PBEsol ΔSCF on HSE06 geometries run on SiO2 on 4H-SiC(0001) and (000-1), Si atom (bonded to 2 O at 1.59 to 1.67 Å, 1 C at 2.02 Å and 1 Si at 2.63 Å; 1.4 Å from the defect's centre; 1.5 Å into the amorphous SiO2 from the interface at the C face (000-1) of 4H-SiC) at an O vacancy (charge 0; 2.5 Å into the amorphous SiO2 from the interface at the C face (000-1) of 4H-SiC) in a stack (remark: atoms' shifts narrowly missed their lab check; one small model of the interface; the frozen core made Si's shifts 12% too large in test molecules) finished: core-level Si 2p binding-energy shift (relative to the same atom without the defect) = -0.37 eV, initial-state part of the Si 2p shift (relative to the same atom without the defect) = 0.12 eV, final-state (screening) part of the Si 2p shift (relative to the same atom without the defect) = -0.49 eV
DFT-HSE06 run on V_O with SH added, near the amorphous SiO2/amorphous InGaZnO4 interface, depth in a-InGaZnO4 = 1.3 Å, relative to interface 1 (remark: one site in one model; the passivant doesn't stay bonded at the defect) finished: net spin moment (charge state +2) = 1 μB, largest Hirshfeld spin of one atom, on S (charge state +2) = 0.72 μB
DFT-PBEsol run on clean Ir(111) surface, band of the rock of CH3 bonded to Pt (6 modes per cell) at the reacting site after the step Pt(MeCp)Me3 → C9H15Pt* + H* (Pt(MeCp)Me3 dissociates at a C-H bond of the ring's methyl), 1.0 nm² surface cell (remark: not checked against measurements; the product may have lower forms) finished: infrared intensity (per cell, field normal to the surface) = 17 km/mol
HSE06 on r²SCAN geometries run on non-crystalline In-Ga oxide of metal composition In:Ga = 2:1, O atom (bonded to 2 In and 2 Ga at 1.93 to 2.46 Å), quenched sample no. 6, free of defects (remark: such values missed their lab check; a learned potential made the glass) finished: quadrupole coupling C_Q of ¹⁷O = -4.50 MHz
transition-state theory on rev-vdW-DF2//r²SCAN+rVV10 run on clean a-Al2O3 surface, etch step CF3I(g) → CF3 (on 1 O) + I (on 1 Al), with the surface's O-Al and O-Al formed, and O-Al parted (CF3I breaking its C-I bond), cell area 1.11 nm² (remark: not checked against measurements; one patch of a glass that a learned potential made) finished: log10 of the rate of crossing the barrier in s⁻¹ (from the gas at 1 Torr, per free site, 25 °C) = -12.8, log10 of the rate of crossing the barrier in s⁻¹ (from the gas at 1 Torr, per free site, 250 °C) = -6.7, log10 of the rate of crossing the barrier in s⁻¹ (from the gas at 1 Torr, per free site, 600 °C) = -3.3, log10 of the rate constant of crossing the barrier in s⁻¹ (from the adsorbed state, 25 °C) = -9.2, log10 of the rate constant of crossing the barrier in s⁻¹ (from the adsorbed state, 250 °C) = 0.1, log10 of the rate constant of crossing the barrier in s⁻¹ (from the adsorbed state, 600 °C) = 5.1
r²SCAN+rVV10 on rescaled rev-vdW-DF2 geometries run on Ru in place of one Al atom 2.9 Å below the Al-terminated NiAl(100) surface (remark: the same calculation in rev-vdW-DF2 missed its lab check on pure metals) finished: segregation energy (from the like site 5.7 Å deep, negative if this site is favored) = -0.68 eV
RPBE//r²SCAN+rVV10 run on α-AlF3(01-12) at its sixfold site, reaction Al* + F* + NH3(g) → Al(NH2)* + HF(g) at a top Al atom (originally bonded to 6 F), 1.92 nm² cell (remark: not checked against measurements) finished: reaction energy of the ligand's uptake = 0.59 eV
DFT-r2SCAN run on MgZnO2 (magnesium zinc oxide) (Pmc21, orthorhombic), point defect Pd_i, alloy with an ordered atomic arrangement finished: Bader charge of the Pd atom (defect charge +3) = 0.98 e, Bader charge of the Pd atom (defect charge +1) = 0.29 e, Bader charge of the Pd atom (defect charge 0) = -0.06 e
LAK + Landauer transport run on nickel incorporated on ruthenium sites at the Σ9 symmetric tilt GB (plane (221), rotation axis [1-10]) in CsCl-type RuAl, solute coverage 3.75 atoms/nm² (remark: the same calculation in r2SCAN missed its lab check on pure metals' clean boundaries; the solute hardly binds there; the solute's site lies off the boundary plane; may not be converged) finished: specific resistance added to the clean boundary's = 0.423 fΩ m², specific resistance = 1.32 fΩ m², mean electron reflection probability = 64.6 %, Landauer conductance per area = 0.4878 ×10¹⁵ S/m²
LAK on r²SCAN geometries run on non-crystalline Ga-Zn oxide of metal composition Ga:Zn = 1:5, Zn atom (with a share of the trapped electrons; neighbours O at 1.96 and 1.98 Å; nearest metal Zn at 2.35 Å; 3.87 Å from the defect) at interstitial H (charge -1; as a hydroxyl; nearest metals Zn at 2.4 Å, Zn at 2.5 Å, Zn at 2.6 Å, Zn at 2.6 Å and Zn at 2.8 Å) (remark: such values missed their lab check; a learned potential made the glass; it may ionize in a larger cell; metals trap two of the electrons, and in HSE06 such forms are almost never as stable as charge +1; includes a lasting rearrangement of the glass) finished: quadrupole coupling C_Q of ⁶⁷Zn = 43.2 MHz, field-gradient asymmetry η = 0.18
transition-state theory on rev-vdW-DF2 with r²SCAN+rVV10's prefactor run on adsorbed In monomer on TiN(111) precovered with one monolayer of F in the positions of the next N atoms (remark: the same calculation in r2SCAN+rVV10 missed its lab check on barriers; an idealized termination; only a scale, as the barrier is under 3 kT) finished: rate per path of hopping in the easiest direction (25 °C) = 1.4e+11 s⁻¹, rate per path of hopping in the easiest direction (100 °C) = 2.1e+11 s⁻¹, rate per path of hopping in the easiest direction (250 °C) = 3.5e+11 s⁻¹, rate per path of hopping in the easiest direction (400 °C) = 4.6e+11 s⁻¹
DFT-r2SCAN run on amorphous In-Ga-Zn oxide (In:Ga:Zn = 1:2:1), In atom (with a share of the trapped electrons; neighbours O at 2.07, 2.16 and 2.23 Å; nearest metal Ga at 2.64 Å; 1.25 Å from the defect) at an O vacancy (charge 0; the missing O was bonded to 1 In, 1 Ga and 1 Zn; nearest metals In at 1.3 Å, Ga at 1.7 Å, Zn at 3.2 Å, In at 3.4 Å and Zn at 3.5 Å) (remark: not checked against measurements; a learned potential made the glass; includes a lasting rearrangement of the glass; with the core hole its sign may differ) finished: initial-state In 1s binding-energy shift (relative to its element's mean in the defect-free film) = 0.61 eV, initial-state In 1s binding-energy shift (relative to the same atom without the defect) = 0.03 eV
LDA on PBEsol geometries run on Mo (Im-3m, cubic), randomly distributed Zn_Mo substitutional defects, 6.0 defects per 100 lattice sites finished: density of states at the Fermi level = 0.59 states/(eV atom)
ωB97M-V/SMD//B3LYP-D4 with no outer waters run on [Bi(C2H8N2)2(H2O)4]³⁺ complex in water, distorted dodecahedral, singlet, ligand bound by 4 amine N; ligand, in any protonation state: ethylenediamine finished: lowest Wiberg bond order from Bi to the ligand's amine N = 0.35, highest Wiberg bond order from Bi to the ligand's amine N = 0.46, lowest Wiberg bond order from Bi to water = 0.11, highest Wiberg bond order from Bi to water = 0.12
HSE06 on r²SCAN+rVV10 geometries run on polar orthorhombic (Pca21) Hf0.5Zr0.5O2, (101) film at -3% biaxial strain, one quasi-random Hf16Zr16O64 cell, uniform polarization reversal with the polar and spacer layers swapping roles (remark: not checked against measurements; probably an upper bound; may be too low, as this method's own top may lie elsewhere) finished: switching barrier = 9.8 meV per formula unit
G0W0@ωB97X-D3(BJ)//ωB97X-D3(BJ) run on gaseous Ga(acac), name: (acetylacetonato)gallium finished: binding energy of occupied level 1 (counted from the highest, with levels of like energy grouped) = 8.5 eV
DFT-r2SCAN run on TiSi (titanium silicide) (Pnma, orthorhombic), interstitial phosphorus diffusion, highest saddle point on the [010] migration path, P adjacent to 2 Ti and 2 Si (remark: rough, from a coarse k-mesh) finished: relaxation volume = 21.2 Å³
HSE06-D3(BJ)//r²SCAN+rVV10 run on hydroxylated rutile SnO2(110) at terminal and bridging OH coverages of 4.7 and 4.7 per nm², reaction O-H* + SnEt4 → O-SnEt3* + C2H6 (first ligand exchange), 1.29 nm² supercell (remark: r2SCAN+rVV10 missed its lab check on barriers; other bonds change too; sensitive to the slab's thickness) finished: activation barrier (from the adsorbed state) = 1.21 eV, transition-state energy (relative to the separated reactants) = 0.42 eV, reverse barrier (from the adsorbed products) = 1.96 eV, overall barrier (largest rise from any state to a later one, desorption included) = 1.21 eV
DFT-r2SCAN run on Cu (Fm-3m, cubic), suspended (100)-oriented film, 1.07 nm in thickness,, 6 atomic planes, ordered array of 7.8 Cl adatoms per nm² on the upper surface (remark: not checked against measurements) finished: adsorption energy per Cl atom (against ½ Cl2, negative if bound, without zero-point energy) = -2.23 eV
r²SCAN+rVV10 on rev-vdW-DF2 geometries run on bare Ag(111), ordered monolayer of the carboxylic acid C12H22O2 (R-COOH → RCOO* + ½ H2, R = undec-10-enyl) (remark: not checked against measurements; a small difference, which magnifies errors) finished: reaction energy per added molecule (on going from 3.97 to 4.63 per nm², negative if favourable) = -1.1 eV, reaction energy per added molecule (on going from 4.63 to 5.56 per nm², negative if favourable) = -1.9 eV
HSE06 on r²SCAN geometries run on non-crystalline In-Ga oxide of metal composition In:Ga = 1:5, In atom (bonded to 6 O; 2.54 Å from the defect) at interstitial H (charge +1; as a hydroxyl; nearest metals Ga at 2.3 Å, Ga at 2.5 Å, In at 2.5 Å, Ga at 2.6 Å and Ga at 3.0 Å) (remark: such values missed their lab check, which had only other elements; a learned potential made the glass) finished: quadrupole coupling C_Q of ¹¹⁵In = 76 MHz
r²SCAN-D4//ωB97X-D3(BJ) run on the reactant complex of the gas-phase protolysis Ta(N(CH3)2)5 + H2O2 → Ta(N(CH3)2)4(OOH) + HN(CH3)2, singlet (remark: not checked against measurements) finished: enthalpy at 298 K relative to the separated reactants = -45.4 kJ/mol
DFT-r2SCAN run on amorphous Ga-Zn oxide (Ga:Zn = 1:2), Ga atom (bonded to 4 O; 3.77 Å from the defect) at interstitial H (charge +1; as a hydroxyl; nearest metals Zn at 2.4 Å, Zn at 2.5 Å, Zn at 2.6 Å, Zn at 3.2 Å and Zn at 3.2 Å) (remark: such values missed their lab check; a learned potential made the glass) finished: quadrupole coupling C_Q of ⁷¹Ga = -12.6 MHz, field-gradient asymmetry η = 0.78
DFT-HSE06 run on O_N at a two-Si-backed N dangling-bond site near the Si3N4/Si(001) interface, depth in a-Si3N4 = 0.4 Å, relative to interface 1 (remark: one site in one model; the defect moves or rebonds away from this site; not checked against measurements) finished: passivation reaction energy (negative if exothermic) exchanging atoms with O2 molecules and N2 molecules (Fermi level at mid-gap of Si) = -3.65 eV